{"formula": "orthorhombic PdCuCoSn", "sg": "Pmm2, #25", "xc": "PBEsol", "ρ [g/cc]": 10.30, "mean nearest-neighbour distance [Å]": 2.655, "length of lattice vector a [Å]": 4.357, "lattice parameter b [Å]": 5.417, "c [Å]": 4.748, "mean bond length between the Co site and its 12 nearest neighbours [Å]": 2.704}
{"formula": "hexagonal Zn3S2Se", "sg": "P6_3mc, #186", "xc": "r2SCAN", "ρ [g/cc]": 4.558, "mean nearest-neighbour distance [Å]": 2.351, "length of lattice vector a [Å]": 3.869, "c [Å]": 19.07}
{"formula": "hexagonal SnZnS2", "sg": "P-6m2, #187", "xc": "r²SCAN+rVV10", "ρ [g/cc]": 3.783, "mean nearest-neighbour distance [Å]": 2.414, "length of lattice vector a [Å]": 3.809, "c [Å]": 17.34, "mean bond length between the S site and its 3 nearest neighbours [Å]": 2.414}
{"formula": "trigonal Ga2AlPSb2", "sg": "P3m1, #156", "xc": "PBE", "ρ [g/cc]": 4.519, "mean nearest-neighbour distance [Å]": 2.536, "length of lattice vector a [Å]": 4.246, "c [Å]": 10.38, "mean bond length between the P site and its 4 nearest neighbours [Å]": 2.504}
{"formula": "rhombohedral Gd2SeP", "sg": "R-3m, #166", "xc": "PBEsol", "ρ [g/cc]": 7.573, "mean nearest-neighbour distance [Å]": 2.824, "length of lattice vector a [Å]": 4.019, "c [Å]": 19.96, "mean bond length between the P site and its 6 nearest neighbours [Å]": 2.792}
{"formula": "rhombohedral Pb3Si", "sg": "R3m, #160", "xc": "PBE", "ρ [g/cc]": 7.239, "mean nearest-neighbour distance [Å]": 2.803, "length of lattice vector a [Å]": 4.666, "c [Å]": 23.71, "mean bond length between the Pb site and its 4 nearest neighbours [Å]": 2.942}
{"formula": "PbCrO2", "sg": "P4/mmm", "xc": "PBE", "ρ [g/cc]": 8.351, "mean nearest-neighbour distance [Å]": 2.161, "length of lattice vector a [Å]": 3.958, "c [Å]": 3.696, "mean bond length between the Pb site and its 8 nearest neighbours [Å]": 2.708}
{"formula": "cubic Sn5Si3", "sg": "P-43m, #215", "xc": "PBEsol", "ρ [g/cc]": 4.904, "mean nearest-neighbour distance [Å]": 2.635, "length of lattice vector a [Å]": 6.122, "mean bond length between the Sn site and its 4 nearest neighbours [Å]": 2.673}
{"formula": "B1 silicon carbide", "case": "(001) plane strained biaxially by +3%", "measured": "unstrained SiC (6H, P63mc): density 3210 kg/m³, or 3.21 g/cm³ (300 K)", "xc": "PBEsol", "ρ [g/cc]": 3.903, "mean nearest-neighbour distance [Å]": 1.973, "shortest Si nearest-neighbour distance [Å]": 1.973, "longest Si bond length in the first coordination shell [Å]": 2.079, "strain perpendicular to the (001) plane [%]": -2.234}
{"formula": "hexagonal B2NSb", "sg": "P-6m2, #187", "xc": "r²SCAN+rVV10", "ρ [g/cc]": 4.184, "mean nearest-neighbour distance [Å]": 1.922, "length of lattice vector a [Å]": 3.328, "c [Å]": 6.510, "mean bond length between the Sb site and its 3 nearest neighbours [Å]": 1.922}
{"formula": "rhombohedral ZrV6N7", "sg": "R-3, #148", "xc": "r2SCAN", "ρ [g/cc]": 6.355, "mean nearest-neighbour distance [Å]": 1.940, "length of lattice vector a [Å]": 7.885, "c [Å]": 7.205, "mean bond length between the Zr site and its 6 nearest neighbours [Å]": 2.158}
{"formula": "monoclinic Ga4Al3As7", "sg": "Cm, #8", "case": "ordered Cm structure with 43% unlike-atom pairs", "xc": "r2SCAN", "ρ [g/cc]": 4.599, "mean nearest-neighbour distance [Å]": 2.453, "length of lattice vector a [Å]": 17.47, "lattice parameter b [Å]": 4.014, "c [Å]": 9.820, "interaxial angle β in the conventional cell [degrees]": 112.0}